DFT results

compound	space group	system	functional	result
Rh4Mg4Ca5(110) surface	I4/m	terminated by a half layer of Ca over Ca and Rh	r2SCAN	Ca surface-atom displacement along the outward normal, referenced to the slab center -0.07 Å
montroydite (HgO)	-	(011) face, terminated by O over 2 Hg	r²SCAN+rVV10	O surface-atom displacement along the outward normal, referenced to the slab center -0.10 Å
Pt2PdZnO6(110) surface	Cmmm	terminated by a half layer of ZnPt over 2 O	r2SCAN	Zn surface-atom displacement along the outward normal, referenced to the slab center -0.51 Å; Pt surface-atom displacement along the outward normal, referenced to the slab center -0.59 Å
Lu2CdS4	Fd-3m	(110) surface, ending in half a plane of Lu over S	r2SCAN	Lu surface-atom displacement along the outward normal, referenced to the slab center -0.19 Å